DFT results

Be4Ir2Pt (I4/mmm) by r²SCAN+rVV10 → spin polarization of the current (negative for minority spin) 0.0 %, root mean square Fermi velocity 8.05 10⁵ m/s, lowest intraband plasma frequency over all polarization directions 3.11 eV, resistivity scaling figure of merit ρ0 × λ 11.1 10⁻¹⁶ Ω m², ρλ along the best axis 8.1 10⁻¹⁶ Ω m², worst-axis ρλ product 42.0 10⁻¹⁶ Ω m²
Ga8Pa3Ru3 (Immm) by r²SCAN → spin polarization of the current (negative for minority spin) -12 %, lowest intraband plasma frequency over all polarization directions 1.48 eV, largest principal plasma frequency 2.59 eV, resistivity scaling figure of merit ρ0 × λ 30.2 10⁻¹⁶ Ω m², ρλ along the best axis 23.5 10⁻¹⁶ Ω m², worst-axis ρλ product 56.1 10⁻¹⁶ Ω m²
LaLuBiO2 (Imma) by r²SCAN+rVV10 → spin polarization of the current (negative for minority spin) 0.0 %, root mean square Fermi velocity 3.86 10⁵ m/s, lowest intraband plasma frequency over all polarization directions 0.12 eV, resistivity scaling figure of merit ρ0 × λ 164.4 10⁻¹⁶ Ω m², ρλ along the best axis 106.4 10⁻¹⁶ Ω m², maximum plasma energy ħω_p 1.49 eV
P3Ru (Pnma) by r²SCAN → spin polarization of the current (negative for minority spin) 0.0 %, lowest intraband plasma frequency over all polarization directions 1.73 eV, largest principal plasma frequency 2.62 eV, resistivity scaling figure of merit ρ0 × λ 26.3 10⁻¹⁶ Ω m², ρλ along the best axis 17.7 10⁻¹⁶ Ω m², worst-axis ρλ product 41.2 10⁻¹⁶ Ω m²
HfPb5TaTe (P4/nmm) by r²SCAN+rVV10 → spin polarization of the current (negative for minority spin) 0.0 %, root mean square Fermi velocity 7.07 10⁵ m/s, lowest intraband plasma frequency over all polarization directions 1.47 eV, resistivity scaling figure of merit ρ0 × λ 16.7 10⁻¹⁶ Ω m², ρλ along the best axis 11.6 10⁻¹⁶ Ω m², worst-axis ρλ product 139.2 10⁻¹⁶ Ω m²
Ca2ZnN (Cmcm) by r²SCAN+rVV10 → spin polarization of the current (negative for minority spin) 0.0 %, root mean square Fermi velocity 4.51 10⁵ m/s, lowest intraband plasma frequency over all polarization directions 0.61 eV, resistivity scaling figure of merit ρ0 × λ 26.7 10⁻¹⁶ Ω m², ρλ along the best axis 17.8 10⁻¹⁶ Ω m², worst-axis ρλ product 375.9 10⁻¹⁶ Ω m²
IrMoSi (Pnma) by r²SCAN → spin polarization of the current (negative for minority spin) 0.0 %, lowest intraband plasma frequency over all polarization directions 1.39 eV, largest principal plasma frequency 1.75 eV, resistivity scaling figure of merit ρ0 × λ 52.5 10⁻¹⁶ Ω m², ρλ along the best axis 38.2 10⁻¹⁶ Ω m², worst-axis ρλ product 66.5 10⁻¹⁶ Ω m²
Ge3Tc2Zr3 (Cmcm) by r²SCAN → spin polarization of the current (negative for minority spin) 0.0 %, lowest intraband plasma frequency over all polarization directions 1.71 eV, largest principal plasma frequency 1.90 eV, resistivity scaling figure of merit ρ0 × λ 37.6 10⁻¹⁶ Ω m², ρλ along the best axis 34.3 10⁻¹⁶ Ω m², worst-axis ρλ product 42.0 10⁻¹⁶ Ω m²
Ca3Ge3Ni2 (Cmcm) by r²SCAN → spin polarization of the current (negative for minority spin) 0.0 %, lowest intraband plasma frequency over all polarization directions 2.55 eV, largest principal plasma frequency 4.57 eV, resistivity scaling figure of merit ρ0 × λ 17.4 10⁻¹⁶ Ω m², ρλ along the best axis 10.3 10⁻¹⁶ Ω m², worst-axis ρλ product 27.6 10⁻¹⁶ Ω m²
SrPdP (P-6m2) by r²SCAN → spin polarization of the current (negative for minority spin) 0.0 %, lowest intraband plasma frequency over all polarization directions 0.58 eV, largest principal plasma frequency 5.92 eV, resistivity scaling figure of merit ρ0 × λ 17.0 10⁻¹⁶ Ω m², ρλ along the best axis 11.4 10⁻¹⁶ Ω m², worst-axis ρλ product 938.4 10⁻¹⁶ Ω m²
InNSr (P4/nmm) by PBEsol → spin polarization of the current (negative for minority spin) 0.0 %, range of the plasma energy ħω_p over all directions (highest minus lowest) 2.56 eV
Zr2Rh (I4/mcm) by r²SCAN → spin polarization of the current (negative for minority spin) 0.0 %, lowest intraband plasma frequency over all polarization directions 3.54 eV, largest principal plasma frequency 3.68 eV, resistivity scaling figure of merit ρ0 × λ 11.3 10⁻¹⁶ Ω m², ρλ along the best axis 10.6 10⁻¹⁶ Ω m², worst-axis ρλ product 12.7 10⁻¹⁶ Ω m²
CaRe2Si2 (I4/mmm) by PBEsol → spin polarization of the current (negative for minority spin) 0.0 %
CaP2PaPt2 (P-3m1) by r²SCAN → spin polarization of the current (negative for minority spin) -42 %, lowest intraband plasma frequency over all polarization directions 1.47 eV, largest principal plasma frequency 1.86 eV, resistivity scaling figure of merit ρ0 × λ 46.4 10⁻¹⁶ Ω m², ρλ along the best axis 42.2 10⁻¹⁶ Ω m², worst-axis ρλ product 57.8 10⁻¹⁶ Ω m²
Al2C2Mg2Pb (P-3m1) by r²SCAN+rVV10 → spin polarization of the current (negative for minority spin) 0.0 %, root mean square Fermi velocity 12.41 10⁵ m/s, lowest intraband plasma frequency over all polarization directions 1.00 eV, resistivity scaling figure of merit ρ0 × λ 26.6 10⁻¹⁶ Ω m², ρλ along the best axis 18.7 10⁻¹⁶ Ω m², worst-axis ρλ product 168.0 10⁻¹⁶ Ω m²
CrB-type NbB (Cmcm) by r²SCAN → spin polarization of the current (negative for minority spin) 0.0 %
Zr6Ti4Sb7 (P-31m) by r²SCAN → spin polarization of the current (negative for minority spin) 4 %, lowest intraband plasma frequency over all polarization directions 2.03 eV, largest principal plasma frequency 2.20 eV, resistivity scaling figure of merit ρ0 × λ 27.9 10⁻¹⁶ Ω m², ρλ along the best axis 26.1 10⁻¹⁶ Ω m², worst-axis ρλ product 28.9 10⁻¹⁶ Ω m²
C49-titanium disilicide by r²SCAN → spin polarization of the current (negative for minority spin) 0.0 %
NbFe2Ir5 (I4/mmm) by r²SCAN → spin polarization of the current (negative for minority spin) 0.0 %, lowest intraband plasma frequency over all polarization directions 1.94 eV, largest principal plasma frequency 3.68 eV, resistivity scaling figure of merit ρ0 × λ 17.0 10⁻¹⁶ Ω m², ρλ along the best axis 13.3 10⁻¹⁶ Ω m², worst-axis ρλ product 39.2 10⁻¹⁶ Ω m²
AsHf3Se3 (P6_3/m) by PBEsol → spin polarization of the current (negative for minority spin) 0.0 %, plasma frequency anisotropy ωp,max/ωp,min 1.48
CsCu2Ti2Te8 (Cm) by r²SCAN+rVV10 → spin polarization of the current (negative for minority spin) 0.0 %, root mean square Fermi velocity 5.49 10⁵ m/s, lowest intraband plasma frequency over all polarization directions 0.52 eV, resistivity scaling figure of merit ρ0 × λ 52.2 10⁻¹⁶ Ω m², ρλ along the best axis 33.0 10⁻¹⁶ Ω m², worst-axis ρλ product 675.9 10⁻¹⁶ Ω m²
gamma2′-AuCd by r²SCAN+rVV10 → spin polarization of the current (negative for minority spin) 0.0 %, range of the plasma energy ħω_p over all directions (highest minus lowest) 0.59 eV
NiAs-type CoSb (P63/mmc) by r²SCAN → spin polarization of the current (negative for minority spin) 0.0 %
GeNb3Te3 (P6_3/m) by r²SCAN+rVV10 → spin polarization of the current (negative for minority spin) 0.0 %, root mean square Fermi velocity 2.47 10⁵ m/s, lowest intraband plasma frequency over all polarization directions 1.35 eV, resistivity scaling figure of merit ρ0 × λ 48.7 10⁻¹⁶ Ω m², ρλ along the best axis 29.5 10⁻¹⁶ Ω m², worst-axis ρλ product 72.2 10⁻¹⁶ Ω m²
Lu2ZrSb2 (Pnma) by r²SCAN+rVV10 → spin polarization of the current (negative for minority spin) 0.0 %, root mean square Fermi velocity 2.80 10⁵ m/s, lowest intraband plasma frequency over all polarization directions 2.02 eV, resistivity scaling figure of merit ρ0 × λ 26.8 10⁻¹⁶ Ω m², ρλ along the best axis 19.5 10⁻¹⁶ Ω m², worst-axis ρλ product 33.1 10⁻¹⁶ Ω m²
O9SnW3 (P6/mmm) by r²SCAN → spin polarization of the current (negative for minority spin) 0.0 %, lowest intraband plasma frequency over all polarization directions 2.88 eV, largest principal plasma frequency 6.42 eV, resistivity scaling figure of merit ρ0 × λ 21.9 10⁻¹⁶ Ω m², ρλ along the best axis 10.7 10⁻¹⁶ Ω m², worst-axis ρλ product 46.3 10⁻¹⁶ Ω m²
Al2Th (P6/mmm) by r²SCAN+rVV10 → spin polarization of the current (negative for minority spin) 0.0 %, root mean square Fermi velocity 4.91 10⁵ m/s, lowest intraband plasma frequency over all polarization directions 1.89 eV, resistivity scaling figure of merit ρ0 × λ 58.9 10⁻¹⁶ Ω m², ρλ along the best axis 54.1 10⁻¹⁶ Ω m², worst-axis ρλ product 71.4 10⁻¹⁶ Ω m²
BeFe2Si (P4/mmm) by r²SCAN → spin polarization of the current (negative for minority spin) 0.0 %, lowest intraband plasma frequency over all polarization directions 4.75 eV, largest principal plasma frequency 6.49 eV, resistivity scaling figure of merit ρ0 × λ 7.8 10⁻¹⁶ Ω m², ρλ along the best axis 5.4 10⁻¹⁶ Ω m², worst-axis ρλ product 10.0 10⁻¹⁶ Ω m²
B12Pa (Fm-3m) by r²SCAN → spin polarization of the current (negative for minority spin) 0.0 %, lowest intraband plasma frequency over all polarization directions 4.21 eV, largest principal plasma frequency 4.21 eV, resistivity scaling figure of merit ρ0 × λ 13.3 10⁻¹⁶ Ω m², ρλ along the best axis 13.3 10⁻¹⁶ Ω m², worst-axis ρλ product 13.3 10⁻¹⁶ Ω m²
Te5Y (P4/nmm) by r²SCAN+rVV10 → spin polarization of the current (negative for minority spin) 0.0 %, root mean square Fermi velocity 12.48 10⁵ m/s, lowest intraband plasma frequency over all polarization directions 0.53 eV, resistivity scaling figure of merit ρ0 × λ 14.5 10⁻¹⁶ Ω m², ρλ along the best axis 9.7 10⁻¹⁶ Ω m², largest principal plasma frequency 8.54 eV
H2KPd (P4/mmm) by r²SCAN+rVV10 → spin polarization of the current (negative for minority spin) 0.0 %, root mean square Fermi velocity 11.24 10⁵ m/s, lowest intraband plasma frequency over all polarization directions 1.57 eV, resistivity scaling figure of merit ρ0 × λ 20.9 10⁻¹⁶ Ω m², ρλ along the best axis 14.6 10⁻¹⁶ Ω m², worst-axis ρλ product 146.6 10⁻¹⁶ Ω m²
CuTe6Th2 (Pm) by r²SCAN+rVV10 → spin polarization of the current (negative for minority spin) 0.0 %, root mean square Fermi velocity 12.93 10⁵ m/s, lowest intraband plasma frequency over all polarization directions 0.25 eV, resistivity scaling figure of merit ρ0 × λ 43.9 10⁻¹⁶ Ω m², ρλ along the best axis 14.7 10⁻¹⁶ Ω m², maximum plasma energy ħω_p 6.60 eV